We ran HISS on F<sub>O</sub> in α-quartz SiO<sub>2</sub> (total spin moment of 1 μB in the 0 charge state and 0 μB in the -1 charge state, with a metastable structure in the 0 charge state) (remark: one charge is never the lowest (negative U); it has rearranged away from the named sites; one vibration describes it poorly; such barriers missed their lab check, and real ones can be far lower) and found that its classical activation energy for electron capture at charge 0, from the CC diagram is 0.03 eV, its nonradiative electron capture barrier in the Marcus approximation, charge state 0 before capture is 0.01 eV and its Marcus barrier for valence-band hole capture by the -1 charge state is 0.42 eV.
We ran PBEsol ΔSCF on r2SCAN+rVV10 geometries on a W atom (in F5W; bonded to 5 F, and to 2 O of the surface) of reacted WF6 (split into F5W (on O and Zr) and F (on Zr)) on bare monoclinic ZrO2(-111) (coverage 0.75 per nm²) (remark: its lab check passed, but had no case like this; its calibration, in a metal, may not carry over; other products may be lower; less sure, as electrons probably drifted into a level that the hole pulls down; functionals disagree widely; less sure for a transition metal in a compound) and found that its W 4f7/2 BE (vs. E<sub>vac</sub> of the adsorbate-free surface, one-point calibration to experiment) is 41.40 eV.